{"compound": "Sn4GeSi3", "space_group": "R3m", "system": "under +1% of biaxial strain in the (0001) plane", "method": "r²SCAN", "density of states within about 0.4 eV of the Fermi level [states/eV per atom]": 0.155}
{"compound": "monoclinic Si3CGe2", "space_group": "Cm, monoclinic", "method": "r2SCAN+D3(BJ)-ATM", "density of states within about 0.4 eV of the Fermi level [states/eV per atom]": 0.059}
{"compound": "orthorhombic ordered Ta0.5Nb0.5AsO5", "space_group": "Pmc21, orthorhombic", "method": "GGA-PBE", "mean electron effective mass [electron masses]": 0.87}
{"compound": "rhombohedral ordered HfGe1.5Si0.5N4", "space_group": "R-3m, rhombohedral", "method": "GGA-PBEsol", "remark": "doubtful: the cell and its end members may not have kept one structure", "energy of mixing from Ge5SiN8 and Hf5SiN8 in the R-3m structure [meV/atom]": 120.9}
{"compound": "Zr4AgCu", "space_group": "C2/m", "system": "(100) surface, 22.7 Å film", "method": "r²SCAN", "density of states within about 0.2 eV of the Fermi level [states/eV per atom]": 0.884}
{"compound": "thortveitite (Sc2Si2O7)", "space_group": "C2/m", "system": "(110) surface, 15.4 Å film", "method": "GGA-PBE", "surface energy [J/m²]": 0.81}
{"compound": "MgHg4Te5", "space_group": "I-4m2", "method": "GGA-PBEsol", "lattice constant a [Å]": 4.620, "lattice constant c [Å]": 32.22, "density [g/cm³]": 7.074, "mean distance to the nearest neighbour [Å]": 2.812, "shortest distance between two atoms [Å]": 2.789}
{"compound": "Ca2WMoO8", "space_group": "C2", "system": "N substituting for O (site 1 of 4), 6.25% N", "method": "LAK", "net spin moment of the cell [μB]": 1, "largest spin moment on one atom [μB]": 0.553}